Calculated properties

Task: estimate the r2SCAN result for Co<sub>3</sub>IrGe<sub>4</sub> (C2/m).
Answer: mean distance from the Ir site to its 10 nearest neighbours 2.550 Å

Q: What does PBEsol give for IrCo<sub>2</sub>NiGe<sub>4</sub> (Pm)?
A: The mean distance from the Ir site to its 10 nearest neighbours is 2.617 Å.